## BaYMn2O6 (P4/mmm, no. 123)
MACE-MPA-0 (machine-learned potential) results
elastic constant C44: 88.97 GPa
Poisson's ratio (Voigt–Reuss–Hill average): 0.262
longitudinal wave speed cL in a polycrystal: 6.801 km/s
speed of sound (shear waves, polycrystal): 3.861 km/s
θD from elastic constants: 557.9 K